Simulation summary

- Co₃Nb₃GeSi₂ (P6̄, #174): MACE-MPA-0 (machine-learned potential) B0 207 GPa
- VMgO₂S (P4/mmm, #123): MACE-MPA-0 (machine-learned potential) B0 88 GPa
- PbVCs₂Cl₆ (Fm3̄m, #225): PET-OMat-S (machine-learned potential) B0 26 GPa
- Ga₄P₂AsSb (R3m, #160): GFN1-xTB (tight binding) (remark: doubtful: the cell is unstable against strain in DFT) B0 62 GPa
- TaNbCSi (R3m, #160): SevenNet-0 (machine-learned potential) B0 203 GPa
- VScPb₂O₆ (Amm2, #38): SevenNet-l3i5+D3(BJ) (machine-learned potential) B0 85 GPa
- rutile WO₂: PBE+D3(BJ) B0 299 GPa
- GaSb₃Se₂Te₄ (Pm, #6): PET-OMat-S+D3(BJ) (machine-learned potential) B0 41 GPa